formula & space group & method & magnetic moment [μB per atom] \\
\hline
ordered Mg$_{0.75}$Cd$_{0.25}$Se$_{0.125}$S$_{0.875}$ & No. 115 & r²SCAN & 0.0 \\